Simulation summary

1. In4P3Sb (P3m1, No. 156), on the lattice of In4As3Sb: HSE06+D3(BJ)-ATM calculated VBM–CBM gap 0.00 eV
2. Ru4Pt2NiAl7 (P4mm, No. 99), at 12 GPa: DFT (LDA) mean density of states in a window of roughly ±0.4 eV centred on E_F 0.423 states/eV per atom
3. ZrTi3O8 (C222): rigid-ion Morse (force field) atomic volume 12.1 Å³/atom
4. ZrTiNb2N4 (R3m), +2% biaxial strain in the (0001) plane: DFT-PBEsol (remark: doubtful) E_strained − E_unstrained 11.79 meV per atom
5. beryllium (P6_3/mmc, No. 194), +0.8% biaxial strain in the (0001) plane: DFT-PBEsol lattice strain Δd/d_0 of the (0001) planes -0.020 %
6. PtSnO2 (R-3m, No. 166): DFT-PBEsol basal-plane ρλ 10.42 10⁻¹⁶ Ω m², product of resistivity and electron mean free path along the c direction 42.80 10⁻¹⁶ Ω m²
7. zirconium titanate (I-4m2, No. 119), +1.6% biaxial strain in the (001) plane: DFT-PBEsol E_strained − E_unstrained 5.399 meV per atom, average of the two in-plane principal stresses (tension taken as positive) 4.201 GPa
8. HfZrNb2O8 (Amm2, No. 38), +2% biaxial strain in the (001) plane, other dimensions held: DFT-PBEsol (remark: doubtful: the average over energy may be far from the value at the Fermi level itself, and can even change the other way) mean density of states in a window of roughly ±0.4 eV centred on E_F 0.557 states/eV per atom
9. ScGaAlN3 (Cc, No. 9): vdW-DF2 harmonic mean of the directional hole effective masses 1.721 m0
10. Cs2PdF6 (Fm-3m, No. 225): PET-MAD-S 1.6+D3(BJ) (machine-learned potential) (remark: without LO-TO splitting) highest-frequency Γ mode without LO–TO splitting 592 cm^-1
11. ZrTiH2 (Pmmm, No. 47), +1% uniaxial strain along [010]: DFT-r2SCAN mean density of states in a window of roughly ±0.2 eV centred on E_F 0.471 states/eV per atom, mean Fermi speed 3.291 10⁵ m/s
12. W2ReS6O3 (Cmmm, No. 65): DFT-PBEsol calculated VBM–CBM gap 0.00 eV